Simulation summary

Cs₂KBiF₆ in Fm3̄m | DFT-HSE06 (remark: without LO-TO splitting) | highest optical phonon frequency at Γ 459 cm⁻¹
Na2Ca(CO3)2 in P1 | DFT-PBEsol (remark: without LO-TO splitting) | highest optical phonon frequency at Γ 1446 cm⁻¹
Pr₄O₅Se in Pm | DFT-r2SCAN (remark: without LO-TO splitting) | highest optical phonon frequency at Γ 521 cm⁻¹
NaPt₂Se₃ in R3̄m | r2SCAN+rVV10 (remark: without LO-TO splitting) | highest optical phonon frequency at Γ 228 cm⁻¹